{"formula": "TiNb2N3", "sg": "P-3m1", "xc": "SevenNet-l3i5 (machine-learned potential)", "remark": "without LO-TO splitting", "top zone-centre optical mode [cm-1]": 572}
{"formula": "fluorite-type barium chloride", "case": "-1.5% uniaxial deformation along [001]", "xc": "r2SCAN meta-GGA", "CBM effective mass [mₑ]": 0.41}